Simulation summary

Calculations on Si on the Co sublattice at the Σ3 (112)[1-10] symmetric tilt GB of CaF2-type CoSi2 (substituting on the most open Co site, one antisite atom per 1.04 nm²) with DFT-r2SCAN (remark: not checked against measurements) yield an energy of the segregated solute minus that of the solute on a substitutional site in bulk CoSi2 of 0.37 eV.
Calculations on B substituting for Si at the coincidence interface of Si-terminated CoSi2(111) with N-terminated WC-type TaN(0001) (substituting on the most compressed Si site, one solute atom per 0.86 nm², matched at 7:12 surface cells, rotated by 10.9°, TaN strained by -2.2% and -2.2%) with DFT-r2SCAN (remark: not checked against measurements; an idealized interface, with no sites tried inside the TaN; a lower structure may exist; the clean interface may be only metastable; the solute relaxes over 1 Å off that site) yield an energy of the segregated solute minus that of the solute on a substitutional site in bulk CoSi2 of -1.17 eV.